DFT results

Formula	Case	Method	Remark	Co 2p3/2 core-electron binding energy (CEBE) from EF on a scale anchored to one measured line [eV]
Si-terminated bare CoSi2(111) surface (outermost trilayer Si-Co-Si)	surface Co atom (bonded to 7 Si, and to Hf of the adsorbate; 0.6 Å below the adsorbate-free surface's top heavy atom; one of 3 alike) beside reacted HfCl4 (split into Cl3Hf (on Co and Si) and Cl (on Co and Si)), surface coverage 0.91 nm⁻²	RPBE ΔSCF on r²SCAN+rVV10 geometries	its lab check passed, but had no case like this; its calibration, in a metal, may not carry over; other products may be lower	778.49
bare RuAl(110)	Co atom (in C10H9Co2O4; bonded to 4 C and Co, and to 2 Al and Ru of the surface) of reacted dicobalt hexacarbonyl tert-butylacetylene (split into C10H9Co2O4 (on Al and Ru), 2 × CO (on Ru) and H (on Ru)), coverage 1.00 per nm²	RPBE ΔSCF on r²SCAN+rVV10 geometries	its lab check passed, but had no case like this; its calibration, in a metal, may not carry over; other products may be lower; less sure for a transition metal in a compound	779.47
bare Co(0001)	surface Co atom (bonded to 9 Co, and to Cl of the adsorbate; level with the adsorbate-free surface's top heavy atom; one of 3 alike) beside the adsorbed product of the step HfCl4 → HfCl3* + Cl*, coverage 1.19 per nm²	PBEsol ΔSCF on r²SCAN+rVV10 geometries	its lab check passed, but had no case like this; its calibration, in a metal, may not carry over; the product may have lower forms; about the mean of a spin-split line	778.15